oxygen vacancy (V_O) in a-In₂O₃, Fermi level at the conduction band edge, relative to ½O₂ by HISS (remark: a learned potential made the glass; not checked against measurements) → inter-sample standard deviation of the lowest formation energy plus the long-range migration barrier, charge state +2 0.33 eV
low-density amorphous InGaZnO₄ (5.24 g/cm³) with an O vacancy, Fermi level at the conduction band edge, relative to ½O₂ by HSE06 (relaxed in HSE06) (remark: a learned potential made the glass; not checked against measurements) → inter-sample standard deviation of the lowest formation energy plus the long-range migration barrier, charge state +2 0.27 eV
interstitial hydrogen in amorphous indium gallium zinc oxide (In:Ga:Zn = 2:1:2), Fermi level at the conduction band edge, relative to ½H₂ by HSE06 (relaxed in HSE06) (remark: a learned potential made the glass; the activation energy is too high, to judge by measurements) → inter-sample standard deviation of the lowest formation energy plus the long-range migration barrier, charge state +1 0.12 eV
interstitial hydrogen in amorphous indium gallium zinc oxide (In:Ga:Zn = 3:1:1), Fermi level at the conduction band edge, relative to ½H₂ by HSE06 hybrid DFT (remark: a learned potential made the glass; the activation energy is too high, to judge by measurements) → inter-sample standard deviation of the lowest formation energy plus the long-range migration barrier, charge state +1 0.13 eV
an O vacancy in amorphous Ga-Zn oxide (Ga:Zn = 1:1), Fermi level at the conduction band minimum, against ½O2 by HSE06 hybrid DFT (remark: a learned potential made the glass; not checked against measurements) → inter-sample standard deviation of the lowest formation energy plus the long-range migration barrier, charge state +2 0.20 eV
V_O in amorphous In-Ga-O (In:Ga = 2:1 at. ratio), Fermi level at the conduction band edge, relative to ½O₂ by HSE06 hybrid DFT (remark: a learned potential made the glass; not checked against measurements) → inter-sample standard deviation of the lowest formation energy plus the long-range migration barrier, charge state +2 0.34 eV
interstitial H in amorphous Ga-Zn oxide (Ga:Zn = 5:1), Fermi level at the conduction band minimum, against ½H2 by HISS (remark: a learned potential made the glass; the activation energy is too high, to judge by measurements) → inter-sample standard deviation of the lowest formation energy plus the long-range migration barrier, charge state +1 0.14 eV